Computed values

We ran EAM (force field) on TiNi5 [Cmmm] and found that its B0 is 158 GPa.
When CuCdHgAlS4 [I-4] is calculated with r2SCAN, the B0 is 72 GPa.
When MgFe6Ge4 [R-3m] is calculated with PBEsol, the B0 is 147 GPa.
We ran PET-OMat-S (machine-learned potential) on Hf4NbVGe4 [P4/m] and found that its B0 is 148 GPa.
When Zr3Ir2PdAl3 [P-62m] is calculated with PBEsol, the B0 is 167 GPa.
When Ta8VCr3Fe4 [P4/mmm] is calculated with PET-OMat-S (machine-learned potential), the B0 is 215 GPa.
When CdZn2STe2 [I-4m2] is calculated with Stillinger-Weber (force field), the B0 is 63 GPa.
When AgAuCu2In8 [I4/mmm] is calculated with SevenNet-l3i5 (machine-learned potential), the B0 is 53 GPa.
We ran PET-OMat-S (machine-learned potential) on Sc6Sb3AsSe2 [C2/m] and found that its B0 is 73 GPa.
When Sc2AlN3 [P21/m] is calculated with PBEsol, the B0 is 222 GPa.
We ran PBEsol on HgGa4As4S [R3m] and found that its B0 is 67 GPa.
When Zr2AuGe2 [P4/mbm] is calculated with PET-OMat-S (machine-learned potential), the B0 is 125 GPa.
We ran PBEsol on PtPd2Ag3 [P-3m1] and found that its B0 is 168 GPa.
When PdAuNiSn2 [P3m1] is calculated with PET-OMat-S (machine-learned potential), the B0 is 101 GPa.
When Rh2Sn3 [P63/mmc] is calculated with PBEsol, the B0 is 128 GPa.
We ran HSE06 on ScZn2Ga [P4/mmm] and found that its B0 is 80 GPa.